Simulation summary

We ran r²SCAN+D3(BJ) on H4ScNF4 (space group I4/mcm) (at 6 GPa) and found that its D_calc is 2.579 g/cc, its average nearest-neighbor distance ⟨dNN⟩ is 1.496 Å, its shortest Sc nearest-neighbour distance is 1.958 Å and its maximum distance from Sc to its first-shell neighbors is 1.986 Å.